Formula, Space group, System, Method, Remark, Energy of the highest saddle above the substitutional guest [eV]
Nb, Im-3m, Ru diffusing interstitially, DFT-r2SCAN, this method missed its lab check, 3.49